DFT results

orthorhombic WP2, applied [010]–[100] shear of +4.5%; PBEsol; electron-phonon resistivity at 300 K 37.1 μΩ·cm
BaCaGa (I4mm); PBEsol; electron-phonon resistivity at 300 K 39.8 μΩ·cm
Ta2CoAl3 (R-3m), external pressure of 2.5 GPa; r2SCAN; electron-phonon resistivity at 300 K 37.8 μΩ·cm
CaCdSi (P4/nmm), keeping the CaMgSi lattice; PBEsol; electron-phonon resistivity at 300 K 52.7 μΩ·cm
Be (P6_3/mmc), applied [0001]–[11-20] shear of +1.8%; PBEsol; electron-phonon resistivity at 300 K 3.7 μΩ·cm [experiment: unstrained Be (P63/mmc): resistivity 4 μΩ cm (298 K, conductivity)]
MgRuCuSn (F-43m); r2SCAN; electron-phonon resistivity at 300 K 15.9 μΩ·cm
TaNbMo2 (Pm); PBEsol; electron-phonon resistivity at 300 K 5.5 μΩ·cm
In3Li (Pm-3m), keeping the In3Ga lattice; PBEsol (remark: doubtful: two programs disagree under PBEsol); electron-phonon resistivity at 300 K 11.8 μΩ·cm